Simulation summary

According to RPBE//r2SCAN+rVV10, the reaction 1/2 O2(g) → O(surface) on copper (111) surface, bare before adsorption, with 4.6 × 10¹⁴ O atoms/cm² adsorbed (in-plane supercell area: 0.66 nm2) (remark: r2SCAN+rVV10 missed its lab check) has an average reaction energy from zero to this coverage of -1.18 eV and a mean energy change of the reaction on going from 1.5 nm⁻² to this coverage of -1.19 eV.
At the r2SCAN with semicore states level, a Zn atom (bonded to 5 O at 1.95 to 2.13 Å) in amorphous oxide with a metal composition of In:Ga:Zn = 5:1:6 (defect-free, melt-quenched sample 1) (remark: such values missed their lab check; a learned potential made the glass) shows a ⁶⁷Zn quadrupole coupling C_Q (eQV_zz/h) of 14.3 MHz.
At the r2SCAN-D4//ωB97X-D3(BJ) level, dissociative ionisation of gas-phase CH2FCH2F by electron impact, giving CH2F⁺, neutral CH2F and 2 outgoing electrons (parent molecule: 1,2-difluoroethane) shows a thermodynamic threshold energy at 0 K of 12.83 eV.
According to RPBE, carbon at an interstitial site (C_i) in Ni (Fm-3m, cubic) (FM, lowest-energy site, C coordinated by 6 Ni) has a nearest C–Ni separation of 1.86 Å and a separation of the carbon atom from the closest ideal C-neighboring nickel lattice site of 1.78 Å.
According to r2SCAN-D4//ωB97X-D3(BJ), the gas-phase dissociation C2F5CH=CH2 → CH2CHCF2 + CF3 (parent molecule: 3,3,4,4,4-pentafluoro-1-butene) (remark: not checked against measurements) has a bond strength (BDE, 0 K) of 3.10 eV.
According to r2SCAN, a Zn atom (with a share of the trapped electrons; neighbours O at 2.00, 2.02 and 2.07 Å; nearest metal Ga at 2.38 Å; 3.23 Å from the defect) at interstitial H (charge -1; as a hydroxyl; nearest metals Ga at 2.3 Å, Zn at 2.4 Å, Ga at 2.7 Å, Ga at 2.8 Å and Zn at 2.9 Å) in Ga-Zn-O in the amorphous phase (Ga:Zn at. ratio 1:2) (remark: not checked against measurements; a learned potential made the glass; metals trap two of the electrons, and in HSE06 such forms are almost never as stable as charge +1; without the cell's charged background, about 0.2 eV higher per unit of positive charge; with the core hole its sign may differ) has an initial-state Zn 1s core-level shift (CLS) from the mean Zn binding energy in the defect-free film of 0.30 eV and an initial-state zinc 1s core-electron binding energy minus that of the same atom without the defect of -0.09 eV.
According to CCSD(T)//ωB97X-D3(BJ), WO → W + O (gas phase) (remark: not checked against measurements; some of this molecule's thresholds have a large triples correction; includes a large, rough spin-orbit shift; a ground state's spin is unsure) has a bond strength (BDE, 0 K) of 7.41 eV.
At the rev-vdW-DF2 level, the elementary step TiF2* + * → TiF* + F* on C54-TiSi2(111) with Si termination shows a breaking Ti-F bond distance at the TS of 2.78 Å, a modulus of the imaginary harmonic frequency of the transition structure on a rigid slab of 57 cm^-1, a net atomic Bader charges summed over the adsorbate in the transition state of -0.08 e and a ZPE correction to the forward barrier of -0.01 eV.
At the r2SCAN ΔSCF level, Al on Zr's site next to C on O's site in HfZrO4 (Pc) (polar orthorhombic phase, Hf and Zr in alternate (001) planes, charge +3, on the O site with 2 Zr at 2.04 to 2.16 Å and 1 Hf at 2.13 Å, atom: O with 1 C at 1.29 Å, 1 Zr at 2.17 Å and 1 Hf at 2.46 Å, 1.3 Å from the defect) (remark: such values missed their lab check) shows an O 1s BE shift referenced to the same crystallographic site in the pristine host of 3.25 eV, a ΔEB(O 1s) relative to the perfect-crystal O site average of 3.03 eV, an O 1s BE shift due to initial-state effects, relative to the same lattice site in the pristine bulk of 2.77 eV and a screening contribution to the O 1s binding-energy shift with respect to the corresponding site in the pristine crystal of 0.48 eV.
According to optB88-vdW//rev-vdW-DF2, Ta((CH3)3CN)(N(CH3)2) adsorbed on Al-terminated Al3Ta(110) (remark: the same calculation in rev-vdW-DF2 missed its lab check) has a ΔE_form (ref. Ta(s), CH4(g), NH3(g), H2(g)) of 2.69 eV.
According to r2SCAN, Be-substituted wurtzite Al0.67Sc0.33N, 12.5% on cation sites, with 4.17% of N sites vacant to compensate (zero pressure, one Al26Sc16Be6N46 SQS, single-domain state) (remark: the same calculation in r2SCAN+rVV10 missed its lab check) has a piezoelectric coefficient d33 of 27.8 pm/V, a piezoelectric coefficient d31 of -9.3 pm/V, a piezoelectric coefficient d15 of -1.5 pm/V and a d33,f piezo coefficient of a clamped thin film (c-axis direction) of 15.43 pm/V.
According to transition-state theory on ωB97M-V//r2SCAN+rVV10, the reaction O-H* + MoF6 → O-MoF5* + HF on amorphous Ta2O5 with 4.7 OH per nm² (1.27 nm² cell, gas at 10 Pa) (remark: not checked against measurements; one patch of a glass that a learned potential made; other bonds change too; the slab has a lower form) has an Arrhenius activation energy of the gaseous product's desorption step, 250 °C of 0.39 eV and a log10(k_des/s⁻¹) of the gaseous product at 250 °C of 11.8.
According to PBEsol ΔSCF on r2SCAN geometries, tin-site aluminum complexed with tin-site antimony (Al_Sn–Sb_Sn) in rutile SnO2 (charge 0, atom: O with 1 Sb at 1.99 Å, 1 Al at 2.02 Å and 1 Sn at 2.09 Å, 2.0 Å from the defect) (remark: such values missed their lab check) has a ΔEB(O 1s) relative to the perfect crystal of 0.08 eV.
According to HSE06 (partly with r2SCAN force constants) + T-matrix and Boltzmann transport, N on O's site in wurtzite BeO (P63mc) (neutral, 1 unpaired electron, 1e20 defects/cm³) (remark: the same calculation in r2SCAN missed its lab check; leaves out scattering by the defect's spin or reorientation) has a ⟨τph-def⁻¹⟩ at 3 THz of 3.3 ns⁻¹, a ⟨τph-def⁻¹⟩ at 4 THz of 12 ns⁻¹, a ⟨τph-def⁻¹⟩ at 6 THz of 88 ns⁻¹, a ⟨τph-def⁻¹⟩ at 8 THz of 130 ns⁻¹, a ⟨τph-def⁻¹⟩ at 12 THz of 65 ns⁻¹ and a ⟨τph-def⁻¹⟩ at 16 THz of 58 ns⁻¹.
According to HSE06 on r2SCAN+rVV10 geometries, vacancy-compensated Y-doped Pca2₁ Hf0.5Zr0.5O2, Y on 12.5% of cation sites and vacancies on 3.12% of O sites ((111) film, εxx = εyy = 0%, single SQS cell (Hf14Zr14Y4O62)) (remark: not checked against measurements) has a theoretical energy gap (counting any defect levels) of 5.31 eV.
At the ωB97M-V//r2SCAN+rVV10 level, the reaction O-H* + (O)2GaMe* → (O)3Ga* + CH4 (later ligand exchange; following O-H* + GaMe3 → O-GaMe2* + CH4 and then O-H* + O-GaMe2* → (O)2GaMe* + CH4; the grafted Ga is bonded to two O of the surface) on OH-covered a-SiO2 with 4.1 OH nm⁻² (1.45 nm² simulation cell) (remark: r2SCAN+rVV10 missed its lab check on barriers; may be largely strain; one patch of a glass that a learned potential made) shows a ΔE‡ of 2.49 eV and a reverse activation energy from the adsorbed products of 1.26 eV.
According to PBEsol ΔSCF on r2SCAN+rVV10 geometries, a surface O atom (bonded to Al, and to B of the adsorbate; 0.3 Å above the adsorbate-free surface's top heavy atom) beside reacted BCl3 (split into BCl2 (on O) and Cl (on Al)) on amorphous Al2O3 with a surface fluorine density of 7.2 nm⁻² (θ = 0.90 nm⁻²) (remark: its lab check passed, but had no case like this; one small patch, and a learned potential made the glass; the surface is metastable, as it has a lower form; other products may be lower) has an O 1s BE (vs. E_vac of the adsorbate-free surface, one-point calibration to experiment) of 538.24 eV and an O 1s CLS relative to the substrate component of 0.50 eV.
At the harmonic transition-state theory on r2SCAN+rVV10//rev-vdW-DF2 level, CH3CH2CH2CH3* → CH3CH2CH2CH2* + H* on Co(0001) (remark: the same calculation in rev-vdW-DF2 missed its lab check on barriers) shows a lg(k_fwd/s⁻¹) at 200 °C of 3.5, a lg(k_fwd/s⁻¹) at 300 °C of 5.0, a lg(k_fwd/s⁻¹) at 400 °C of 6.1, a log10 kb (s⁻¹ per site, unit coverages) at 300 °C of 3.2 and a log10 of the probability of reaction per surface impingement from the gas at 300 °C of -5.9.
According to CCSD(T)//ωB97X-D3(BJ), the reaction CH3CCl3(g) → CCl3CH2(g) + H(g) (parent molecule: 1,1,1-trichloroethane) (remark: not checked against measurements) has a bond strength (BDE, 0 K) of 4.40 eV.
At the optB88-vdW//rev-vdW-DF2 level, the reaction Ru(cymene)(tmm)(g) + 4 H2(g) → Ru(s) + 7 C2H4(g) (cymene: p-cymene, tmm: trimethylenemethane) (remark: this method missed its lab check, putting depositions too far uphill) shows a reaction energy (electronic) of 1.89 eV, a Gibbs reaction energy at 200 °C, all gases at 1 bar each of -0.15 eV, a Gibbs reaction energy at 300 °C, all gases at 1 bar each of -0.64 eV and a Gibbs reaction energy at 400 °C, all gases at 1 bar each of -1.10 eV.
At the harmonic transition-state theory on r2SCAN+rVV10//rev-vdW-DF2 level, BF3* → BF2* + F* on Rh(211) (remark: the same calculation in rev-vdW-DF2 missed its lab check on barriers; the slab's lower magnetic state isn't used) shows a lg(k_fwd/s⁻¹) at 200 °C of 6.0, a lg(k_fwd/s⁻¹) at 300 °C of 6.9, a lg(k_fwd/s⁻¹) at 400 °C of 7.6, a log10 kb (s⁻¹ per site, unit coverages) at 300 °C of 8.2 and a log10 of the probability of reaction per surface impingement from the gas at 300 °C of -4.5.
According to B3LYP-D4/C-PCM, H3PO4-mediated Si–N bond cleavage in the Si(NH2)2F-NHSiH3 cluster model of SiN_x in water (associative attack at 1 molar etchant, with 4 more water molecules included explicitly) (remark: this method missed its lab check; probably overstates the barrier, as another protonated group would leave first; ωB97M-V's Si-N barriers are far below those from measured etch rates) has an increase in Gibbs energy at 25 °C across the pair of points setting the barrier in ωB97M-V of 35.2 kJ mol⁻¹.
According to r2SCAN+rVV10, a pseudomorphic Pd overlayer on Pt(111) (remark: this method missed its lab check on wetting; the slab's magnetism may be an artefact; this method wrongly makes the bulk metal magnetic) has an energy per atom to add ML 1, referenced to strain-free bulk metal (negative if wetting) of -0.07 eV, an incremental formation energy per atom of layer 2 vs. unstrained bulk metal of -0.04 eV, an incremental formation energy per atom of layer 3 vs. unstrained bulk metal of 0.01 eV and a change in surface energy on adding the first monolayer, relative to the bulk metal of -0.16 J/m2.
According to r2SCAN, zirconium-site niobium complexed with hydrogen at an interstitial site (Nb_Zr–H_i) in baddeleyite (ZrO2) (charge 0, C1 symmetry, local vibrational mode: the highest of 3, mainly a stretch of Nb-H) has a H→D isotope shift of the defect's harmonic vibrational frequency of -546.8 cm^-1 and a harmonic isotopic frequency ratio ω_H/ωD (D substituted for the H atom of the defect) of 1.403.